Formula; Symmetry; System; Theory; Remark; Result
monoclinic hafnium oxide; P21/c; N at the O position, O site surrounded by 3 Hf atoms averaging 2.08 Å away, m_tot(q = +5) = 0 μB, m_tot(q = +4) = 1 μB; HISS; "it has rearranged away from the named sites; an unsure charge correction; the host itself traps this carrier about as well; this method missed its lab check"; "(5+/4+) defect level above the top of the valence band 0.86 eV; (5+/4+) defect level below the bottom of the conduction band 5.71 eV"
Sb substituting for Sn in free-standing monolayer 1T-SnS2; -; -; dielectric-dependent range-separated hybrid r2SCAN; such values missed their lab check; "(+/0) defect level above the top of the valence band 1.96 eV; (+/0) defect level below the bottom of the conduction band 1.62 eV; vacuum-aligned ε(+1/0) -6.06 eV; (0/−) defect level above the top of the valence band 2.56 eV; (0/−) defect level below the bottom of the conduction band 1.02 eV; vacuum-aligned ε(0/-1) -5.46 eV"
ordered Ge0.25Si0.75; P-4m2; Fe at the Si position, ordered alloy, host site 2g (neighbors: 2 × Si, 2 × Ge, ⟨d⟩ = 2.38 Å); r2SCAN with HSE06 band edges; "less sure for a partly filled d or f shell; this method missed its lab check"; "(0/−) defect level above the top of the valence band 0.52 eV; (0/−) defect level below the bottom of the conduction band 0.41 eV"
boron nitride; F-43m; P interstitial; HSE06; "a lower state may be missing; the host's gap may be too narrow; the guest may have taken a host atom's site; this method missed its lab check"; "(3+/+) defect level above the top of the valence band 1.75 eV; (3+/+) defect level below the bottom of the conduction band 4.04 eV; (+/0) defect level above the top of the valence band 4.61 eV; (+/0) defect level below the bottom of the conduction band 1.18 eV; (0/−) defect level above the top of the valence band 5.46 eV; (0/−) defect level below the bottom of the conduction band 0.33 eV"